FeCo4Al3 (P4/mmm) by r2SCAN meta-GGA → cell volume per atom 11.4 A^3/atom